Calculated properties

| compound | space group | case | functional | result |
|---|---|---|---|---|
| PbGe4C | P3m1 | - | PBEsol | lowest optical phonon at the zone centre (negative if imaginary) 21.64 cm⁻¹ |
| Ba2PtAu | Amm2 | on the lattice of Ca2PtAu | PET-OMat-S (machine-learned potential) | lowest optical phonon at the zone centre (negative if imaginary) 64.46 cm⁻¹ |
| KMgRhH6 | F-43m | - | r²SCAN | lowest optical phonon at the zone centre (negative if imaginary) -89.50 cm⁻¹; mean electronic relative permittivity 4.005; long-wavelength refractive index (mean over directions) 2.001; birefringence (extraordinary less ordinary index) 0.000 |
| Al$_{3}$InBP$_{5}$ | R3m, no. 160 | - | PET-OMat-S (machine-learned potential) | lowest optical phonon at the zone centre (negative if imaginary) 49.40 cm⁻¹ |